Simulation summary

r2SCAN+rVV10 gives C10H8CoN2O6V2 [P-1] a net spin moment of 0.00 μB/atom.

r2SCAN+U gives WCrCoO6 [P42nm] a net spin moment of 0.00 μB/atom.

r2SCAN+U predicts that TlPuO2(CO3) [P63/mmc] has a net spin moment of 0.00 μB/atom.

r2SCAN+U gives ZnCu3F8 [Cm] a net spin moment of 0.00 μB/atom.

r2SCAN gives TiZr2HfN [P4/mmm] a net spin moment of 0.00 μB/atom.

r2SCAN+U predicts that MoPb2KF8 [P2/m] has a net spin moment of 0.00 μB/atom.

r2SCAN gives Ca2CuF6 [Cmce] a net spin moment of 0.11 μB/atom.

r2SCAN gives Rb4AuO4 [I4/m] a net spin moment of 0.11 μB/atom.

r2SCAN predicts that FeHf6Se2 [P-62m] has a net spin moment of 0.00 μB/atom.

r2SCAN predicts that OsUTlO6 [Imma] has a net spin moment of 0.00 μB/atom.

r2SCAN predicts that CoFeP [P-62m] has a net spin moment of 0.69 μB/atom.

r2SCAN+U gives NbTi2O6 [P-31m] a net spin moment of 0.00 μB/atom.

r2SCAN+U predicts that Pu2MgCuO8 [Cmmm] has a net spin moment of 0.00 μB/atom.

r2SCAN+U gives Ra2NpAmO6 [P-1] a net spin moment of 0.00 μB/atom.

r2SCAN+U gives double perovskite TaCrCa2O6 a net spin moment of 0.00 μB/atom.

r2SCAN gives Mn5V4Nb [P4/mmm] a net spin moment of 0.00 μB/atom.